Compound & System & Theory & Remark & Result \\
\hline
AsCl$_3$(s) & molecular lattice, space group P212121, primitive-cell Z = 4 & PBE0-D4//rev-vdW-DF2 & the same calculation in rev-vdW-DF2 missed its lab check on differences between like compounds; melting and decomposition are ignored & log10 VP (Pa, -75 °C) -1.0; log10 VP (Pa, -25 °C) 2.0; log10 VP (Pa, 25 °C) 4.0; equilibrium sublimation temperature at p = 1 Torr 250 K \\
Be(BH$_4$)$_2$(s) & one-dimensional polymer, space group I41cd, primitive-cell Z = 8 & r2SCAN+rVV10//rev-vdW-DF2 & the same calculation in rev-vdW-DF2 missed its lab check on differences between like compounds; melting and decomposition are ignored & log10 VP (Pa, -25 °C) -0.5; log10 VP (Pa, 25 °C) 2.1; log10 VP (Pa, 75 °C) 4.0; equilibrium sublimation temperature at p = 1 Torr 298 K \\
solid Si3NH9 (SMILES [SiH3]N([SiH3])[SiH3]) & molecular crystal, space group P$\bar{1}$, Z = 2 in the primitive cell & r2SCAN+rVV10//rev-vdW-DF2 & the same calculation in rev-vdW-DF2 missed its lab check on differences between like compounds; melting and decomposition are ignored & log10 VP (Pa, -100 °C) -0.5; log10 VP (Pa, -50 °C) 3.0; log10 VP (Pa, 0 °C) 5.2; log10 VP (Pa, 25 °C) 6.0; equilibrium sublimation temperature at p = 1 Torr 208 K \\
solid Cu(hfac)2 & molecular crystal, space group P$\bar{1}$, Z = 1 in the primitive cell & PBE0-D4//rev-vdW-DF2 & the same calculation in rev-vdW-DF2 missed its lab check on differences between like compounds; melting and decomposition are ignored; this method overstates metal-organics' vapor pressures, on average over tenfold; a very soft mode may overstate the entropy and pressure & log10 VP (Pa, 0 °C) 0.3; log10 VP (Pa, 25 °C) 1.9; log10 VP (Pa, 50 °C) 3.2; log10 VP (Pa, 100 °C) 5.3; equilibrium sublimation temperature at p = 1 Torr 303 K \\